{"compound": "MgZnSe2", "space_group": "Cm", "system": "neutral Mg vacancy (site 2 of 4), 32-atom cell, from the pure elements", "method": "PET-OMat-S (machine-learned potential)", "defect formation enthalpy ΔH_f [eV]": 4.4}
{"compound": "HfZr3P4", "space_group": "Pm-3m", "system": "neutral P-on-Hf antisite, 32-atom cell, from the pure elements", "method": "HSE06 hybrid DFT", "remark": "doubtful: it includes the strain energy of another functional's geometry", "defect formation enthalpy ΔH_f [eV]": 4.4}
{"compound": "VMn2Al5", "space_group": "I4/mmm, No. 139", "system": "neutral aluminum vacancy (Vac(Al)) (next to 8 Al and 4 V), 32-atom supercell, referenced to the pure elements", "method": "r2SCAN meta-GGA", "remark": "doubtful", "defect formation enthalpy ΔH_f [eV]": 1.6}
{"compound": "Zr5Sb3P", "space_group": "P63/mcm", "system": "neutral Sb-on-Zr antisite (17-fold site), 36-atom cell, from the pure elements", "method": "mBEEF", "remark": "doubtful: it includes the strain energy of another functional's geometry", "defect formation enthalpy ΔH_f [eV]": 3.6}